- tetragonal Pd15AlSn4 in P4/mmm, #123: r²SCAN mean Bader atomic volume of palladium 16.3 Å^3, mean Bader atomic volume of aluminum 7.5 Å^3, mean Bader atomic volume of tin 15.5 Å^3
- monoclinic La10Al4Ge11 in C2/m, #12: r²SCAN volume 24.7 Å3/atom
- tetragonal Y3Rh2Pd in P4/mmm, #123: r²SCAN plasma frequency ωp 4.78 eV, square root of the mean-square Fermi velocity 5.50 ×10⁵ m/s, figure of merit ρ0λ 13.8 ×10⁻¹⁶ Ω m², lowest free-carrier plasma energy 4.34 eV, largest principal value of ωp 5.57 eV, resistivity scaling figure of merit ρλ for the best axis 11.9 ×10⁻¹⁶ Ω m²
- tetragonal Cs3TeF8 in I-42m, #121: r²SCAN volume 19.9 Å3/atom
- orthorhombic NaYCo2F8 in Cmmm, #65: r2SCAN+U magnetic moment 0.00 μB per atom
- rhombohedral MnGe(SO4)3 in R3c, #161: r2SCAN+U shear modulus 32.4 GPa, Young's modulus E 83.7 GPa, Poisson's ratio 0.29, density 3.16 g/cm³, bulk modulus of elasticity 53.1 GPa, universal anisotropic index 3.0
- cubic LiCu3TiS4 in P-43m, #215: r²SCAN electric field gradient (EFG) Vzz at lithium nuclei 0.00 ×10²¹ V/m², electric field gradient (EFG) Vzz at copper nuclei -1.17 ×10²¹ V/m², asymmetry parameter η of the Cu EFG tensor 0.00, abs(CQ) for Cu 6.24 MHz, highest nuclear quadrupole resonance frequency of copper 3.12 MHz, electric field gradient (EFG) Vzz at titanium nuclei 0.00 ×10²¹ V/m²
- CaAu6Ga in P4/mmm: r²SCAN R at λ = 450 nm 52 %, R at λ = 550 nm 66 %, R at λ = 633 nm 72 %, R at λ = 650 nm 73 %
- orthorhombic RhAu5Zn6 in Immm, #71: r²SCAN Im ε_inter at ħω = 3 eV 9.4, Im ε_inter at ħω = 5 eV 5.5
- orthorhombic Zr5Ge2Si2 in Cmce, #64: r²SCAN free-carrier plasma energy without interband screening 2.64 eV, lowest bare plasma energy over all polarisations 2.33 eV, first (lowest) plasmon energy 17.43 eV, solar absorptance of an opaque sample 48 %, fraction of daylight transmitted by a 10-nm-thick film 28 %, spectral width of the hyperbolic regime 0.00 eV
- orthorhombic SrAu4Ga in Cmcm, #63: r²SCAN total DOS at the Fermi energy calculated with SOC 0.33 per eV per atom
- Li4Dy3HoTe8 in R-3m: r2SCAN+rVV10 formation energy -1.52 eV per atom
- tetragonal Ba2ScMoO6 in P42/mnm, #136: r2SCAN+U shear modulus 92.9 GPa, Young's modulus E 233 GPa, Poisson's ratio 0.25, density 6.17 g/cm³, bulk modulus of elasticity 158 GPa, universal anisotropic index 0.03
- orthorhombic MgFe2F6 in Pnnm, #58: r2SCAN+U mean Bader atomic volume of magnesium 4.5 Å^3, mean Bader atomic volume of iron 9.9 Å^3, mean Bader atomic volume of fluorine 14.7 Å^3
- monoclinic Sc8Ga2Si in C2/m, #12: r²SCAN plasma frequency ωp 1.61 eV, square root of the mean-square Fermi velocity 1.86 ×10⁵ m/s, figure of merit ρ0λ 38.6 ×10⁻¹⁶ Ω m², lowest free-carrier plasma energy 1.43 eV, largest principal value of ωp 1.78 eV, resistivity scaling figure of merit ρλ for the best axis 32.7 ×10⁻¹⁶ Ω m²
- tetragonal Au2HfGa in I4/mmm, #139: r²SCAN total DOS at the Fermi energy calculated with SOC 0.43 per eV per atom